According to DFT (r2SCAN), a (101)-oriented surface of BaCu$_4$Al$_4$ in I4/mmm has a surface formation energy of 1.0 J m-2.
According to DFT (r2SCAN), a (0001)-oriented surface of AgPd$_2$Al$_5$O$_{10}$H$_2$ in R$\bar{3}$m has a surface formation energy of 0.7 J m-2.
According to DFT (r2SCAN), a (10$\bar{1}$4)-oriented surface of TlBa$_2$NbO$_6$ in R$\bar{3}$ has a surface formation energy of 1.0 J m-2.
At the DFT (r2SCAN) level, a (001)-oriented surface of BaMgGe in P4/nmm shows a surface formation energy of 0.3 J m-2.
According to DFT (r2SCAN), a (101)-oriented surface of ZnMn$_4$FeN$_6$ in C2/m has a surface formation energy of 1.0 J m-2.
At the DFT (r2SCAN) level, a (101)-oriented surface of Pd$_2$Ga in Pnma shows a surface formation energy of 1.5 J m-2.
According to DFT (r2SCAN), a (100)-oriented surface of Fe$_2$CoAs$_2$P$_4$ in Pbca (spin polarization neglected) has a surface formation energy of 1.0 J m-2.
At the DFT (r2SCAN) level, a (110)-oriented surface of chalcopyrite CuAlS$_2$ shows a surface formation energy of 0.6 J m-2.